Relaxed structures from a DFT study of an O vacancy near the interface of SiO2 on the polar faces of GaN

They can include metastable forms and reference structures, such as a clean host or a free molecule. Learned potentials proposed many of the starting structures, and made any amorphous part.

A reaction's end (Ga79H8N75O72Si33), relaxed in HSE06:
267
Lattice="11.4786 0 0 -0.4415 11.4701 0 0.483 -0.349 25.1699" pbc="T T T"
N 2.308 8.829 0.419
N 8.496 7.241 0.537
N 4.596 11.144 0.608
N 9.348 4.199 0.695
N 6.213 4.931 0.725
N 3.207 5.781 0.661
N 0.108 6.468 0.731
N 5.48 8.08 0.728
N 1.882 0.448 0.849
N 10.715 9.575 0.849
N 10.312 1.213 0.922
N 7.181 1.959 0.907
N 0.993 3.472 0.884
N 7.734 10.395 0.875
N 4.087 2.748 0.956
Ga 4.084 9.373 1.207
Ga 3.708 0.906 1.343
Ga 7.993 5.46 1.255
Ga 4.974 6.258 1.332
Ga 1.864 7.065 1.264
Ga 10.274 7.744 1.279
Ga 1.037 10.085 1.327
Ga 6.755 0.145 1.399
Ga 8.965 2.452 1.444
Ga 2.748 4.032 1.425
Ga 11.097 4.736 1.378
Ga 7.244 8.59 1.372
Ga 0.567 1.709 1.505
Ga 5.859 3.227 1.505
Ga 9.471 10.915 1.514
N 8.048 5.517 3.248
N 1.891 7.061 3.247
N 4.087 9.337 3.211
N 3.673 0.91 3.325
N 11.132 4.736 3.332
N 4.973 6.285 3.288
N 10.254 7.79 3.261
N 7.202 8.561 3.31
N 1.024 10.079 3.285
N 6.748 0.141 3.354
N 0.584 1.689 3.426
N 8.946 2.454 3.395
N 5.86 3.218 3.423
N 2.763 4.004 3.36
N 9.422 10.864 3.433
Ga 3.214 5.792 3.943
Ga 0.118 6.532 3.91
Ga 8.509 7.274 3.947
Ga 5.412 8.07 3.914
Ga 2.35 8.826 3.929
Ga 1.911 0.389 3.965
Ga 10.287 1.191 4.03
Ga 7.18 1.926 4.005
Ga 4.078 2.702 3.989
Ga 0.997 3.49 3.991
Ga 9.359 4.258 3.965
Ga 6.301 5.025 3.964
Ga 10.744 9.554 3.956
Ga 7.638 10.342 3.985
Ga 4.537 11.098 3.955
N 1.893 0.39 5.918
N 7.167 1.931 5.941
N 4.073 2.706 5.942
N 0.995 3.474 5.924
N 9.363 4.257 5.915
N 6.298 5.018 5.915
N 3.226 5.776 5.889
N 0.125 6.531 5.88
N 8.504 7.286 5.906
N 5.423 8.063 5.889
N 2.349 8.837 5.891
N 10.746 9.567 5.906
N 7.634 10.338 5.935
N 4.541 11.101 5.92
N 10.283 1.177 5.975
Ga 3.649 0.905 6.548
Ga 8.933 2.464 6.534
Ga 5.852 3.232 6.546
Ga 2.748 4.006 6.548
Ga 11.143 4.74 6.526
Ga 1.904 7.047 6.502
Ga 10.269 7.799 6.538
Ga 9.414 10.831 6.547
Ga 6.75 0.143 6.564
Ga 0.594 1.683 6.561
Ga 8.046 5.519 6.589
Ga 4.98 6.285 6.565
Ga 7.185 8.558 6.565
Ga 4.111 9.321 6.567
Ga 1.016 10.09 6.572
N 1.925 7.049 8.429
N 6.761 0.144 8.519
N 3.641 0.907 8.5
N 0.606 1.673 8.518
N 8.918 2.459 8.462
N 5.841 3.236 8.495
N 2.716 4.016 8.49
N 11.137 4.719 8.47
N 4.986 6.278 8.528
N 10.261 7.802 8.491
N 7.195 8.562 8.531
N 4.126 9.32 8.543
N 1.015 10.096 8.546
N 9.433 10.815 8.495
N 8.028 5.514 8.553
Ga 10.267 1.179 9.007
Ga 0.156 6.523 8.996
Ga 7.16 1.954 9.123
Ga 4.048 2.734 9.054
Ga 9.368 4.226 9.123
Ga 2.331 8.799 9.133
Ga 4.544 11.138 9.116
Ga 1.906 0.4 9.219
Ga 0.974 3.465 9.177
Ga 6.26 4.99 9.234
Ga 3.213 5.777 9.169
Ga 8.508 7.288 9.193
Ga 5.459 8.03 9.198
Ga 10.747 9.548 9.202
Ga 7.671 10.346 9.16
N 10.232 1.188 10.883
N 3.986 2.762 10.939
N 0.218 6.523 10.862
N 7.121 1.959 11.071
N 9.352 4.209 11.061
N 3.225 5.77 11.093
N 2.371 8.803 11.08
N 7.738 10.373 11.108
N 4.531 11.154 11.098
N 0.894 3.434 11.199
N 6.213 4.959 11.247
N 8.505 7.275 11.172
N 5.481 8.055 11.219
N 10.79 9.489 11.242
N 1.928 0.409 11.277
Ga 4.125 9.344 11.457
Ga 11.099 4.846 11.597
Ga 6.796 0.163 11.692
Ga 3.745 1.05 11.724
Ga 0.434 1.578 11.684
Ga 8.919 2.417 11.652
Ga 5.716 3.121 11.714
Ga 10.345 7.6 11.658
Ga 9.537 10.911 11.665
Ga 2.713 4.002 11.777
Ga 8.016 5.453 11.763
Ga 1.891 7.004 11.772
Ga 7.266 8.626 11.878
Ga 1.095 10.036 11.912
Ga 4.91 6.271 11.953
O 10.623 6.041 13.052
O 10.953 0.326 13.169
O 4.876 2.047 13.198
H 2.723 3.933 13.306
H 1.673 6.942 13.286
O 6.638 -0.153 13.433
O 8.944 1.993 13.414
O 8.182 5.307 13.553
O 7.39 8.954 13.669
O 1.498 9.765 13.652
O 4.789 6.378 13.78
Si 9.822 0.928 14.236
Si 9.601 5.574 14.239
Si 7.065 10.37 14.391
O 8.492 11.128 14.731
Si 4.947 2.409 14.805
O 6.051 3.615 14.886
O 3.156 8.059 14.93
Si 2.384 9.477 14.949
O 10.135 4.245 14.96
O 3.543 10.618 14.996
Si 3.929 6.654 15.118
O 3.495 2.899 15.314
O 2.813 5.469 15.303
O 9.615 6.811 15.283
O 10.582 1.675 15.449
O 5.403 1.187 15.746
O 0.971 3.496 15.676
O 6.106 10.25 15.706
Si 10.885 3.196 15.926
Si 2.484 4.01 15.912
O 7.37 5.808 16.042
Si 4.737 11.067 15.998
Si 6.775 4.284 16.174
O 1.506 9.546 16.29
Si 8.514 6.914 16.449
O 4.784 6.744 16.536
O 7.901 3.265 16.709
O 8.176 8.489 16.672
O 10.484 9.84 16.865
O 5.628 4.411 17.314
O 10.345 3.327 17.465
O 2.626 4.1 17.495
Si 0.48 9.553 17.504
Si 9.007 9.619 17.498
O 4.257 10.781 17.516
O 8.099 10.941 17.694
Si 5.272 5.903 17.857
O 9.11 6.44 17.874
Si 8.819 3.175 18.048
O 0.525 8.123 18.282
O 0.907 10.738 18.538
O 6.601 6.397 18.696
O 8.573 1.792 18.824
Si 2.745 4.834 18.905
O 4.062 5.785 18.917
Si 8.012 0.292 19.003
O 9.367 9.168 19.017
Si 4.888 -0.219 19.055
O 8.358 4.332 19.093
Si 8.135 5.938 19.07
O 6.426 0.242 19.179
O 1.457 5.766 19.2
O 3.995 1.109 19.317
Si 0.988 7.266 19.577
O 2.889 3.613 19.93
O 4.042 10.002 20.043
Si 1.198 -0.192 20.063
O 2.268 8.009 20.227
O 1.626 1.354 20.26
Si 3.096 2.06 20.282
O 8.163 11.066 20.346
Si 9.429 10.076 20.362
O 8.611 6.582 20.466
O 10.705 11.05 20.493
O 11.232 7.121 20.632
Si 2.871 9.319 20.954
O 1.697 10.424 21.059
Si 9.777 7.345 21.292
O 9.465 8.924 21.474
O 3.868 2.172 21.69
O 5.429 0.118 22.335
O 3.212 8.828 22.488
Si 4.78 1.495 22.811
O 9.702 6.784 22.832
O 4.88 4.776 23.385
O 5.767 9.01 23.405
O 10.944 4.614 23.505
H 3.15 6.656 23.524
O 1.035 7.584 23.538
O 9.765 2.21 23.629
O 5.868 2.39 23.603
O 8.287 4.341 23.607
O 1.13 1.157 23.731
O 7.097 6.593 23.684
O 2.145 4.588 23.752
Si 2.22 8.635 23.788
Ga 5.623 10.747 23.788
O 7.809 -0.199 23.853
O 3.699 0.937 23.947
Ga 6.502 4.138 23.933
Ga 0.739 5.798 23.943
H 4.684 6.959 23.9
O 8.341 8.682 23.863
O 1.606 10.147 23.874
O 9.93 10.667 23.855
Si 9.721 3.752 24.035
Si 3.54 5.329 24.025
Si 8.621 7.111 23.972
Ga 10.868 0.91 24.117
Si 5.905 7.631 24.129
Si 2.296 0.226 24.261
Si 8.464 10.214 24.283
H 1.513 3.126 25.028
H 11.136 9.347 25.005
H 7.659 1.577 25.053
H 4.68 2.414 25.112
